Simulation summary

PBE0-D3(BJ)//ωB97X-D3(BJ) gives the ionizing electron–Se(CF$_{3}$) collision yielding CF$_{3}$⁺ + Se + 2e in the gas phase (remark: not checked against measurements) a thermodynamic threshold (T = 0 K) of 11.68 eV. r2SCAN+rVV10 with HSE06 band edges gives the point defect As$_{Mo}$ in 2H-molybdenum(IV) sulfide (Δμ$_{i}$ = 0 for all elements, relative to the elemental phases) (remark: not checked against measurements) a defect formation energy at mid-gap of 5.37 eV and an equilibrium charge state for a mid-gap Fermi level of -1 e. DFT-HSE06 gives interstitial Al in monoclinic HfO2 (P21/c) (remark: this charge state isn't settled) a nearest-neighbour distance d$_{NN}$ of Al (neighbour: O), charge +3 of 1.78 Å, a nearest-neighbour distance d$_{NN}$ of Al (neighbour: O), charge +1 of 1.77 Å and a nearest-neighbour distance d$_{NN}$ of Al (neighbour: O), charge -1 of 1.97 Å. HSE06 on r2SCAN geometries gives an In atom (neighbours O at 2.05, 2.10, 2.11, 2.24 and 2.27 Å; nearest metal Ga at 3.03 Å; 4.26 Å from the defect) at an O vacancy (charge +1; the missing O was bonded to 1 In and 2 Zn; nearest metals In at 2.0 Å, Zn at 2.0 Å, Zn at 2.5 Å, In at 3.4 Å and In at 3.4 Å) in non-crystalline In–Ga–Zn oxide with [In]:[Ga]:[Zn] = 1:3:2 (remark: a learned potential made the glass; this form is never the stable one in HSE06) a s-projected atomic spin population (PAW sphere) of 0.002 electrons, a p-orbital spin population in the atom's PAW sphere of 0.000 electrons and a local d spin magnetization in the PAW sphere of 0.000 electrons.